Computed values

- monoclinic TmCuMo2O8 (No. 13), (100)-oriented surface: r2SCAN surface energy γ 0.38 J/m^2
- CaPdBi (Pnma), (101) surface: r2SCAN+rVV10 surface energy γ 0.81 J/m^2
- cubic Pr3AlN (No. 221), (210)-oriented surface: r2SCAN surface energy γ 1.20 J/m^2
- orthorhombic PtIn32As7P24 (No. 35), (100)-oriented surface: r2SCAN+rVV10 surface energy γ 0.79 J/m^2